Within MACE-MPA-0 (machine-learned potential), Ti5Co7 [P-3m1, No. 164] is found to have an E_f of -0.3 eV per atom.
Within MACE-MPA-0 (machine-learned potential), Ag3Au3O4 [R-3m, No. 166] is found to have an E_f of -0.1 eV per atom.
Mn2Co2Ni5 [C2/m, No. 12] was studied in GGA-PBEsol, where its E_f equals 0.0 eV per atom.
BaMgAg2In2 [P-3m1] was studied in HSE, where its E_f equals -0.3 eV per atom.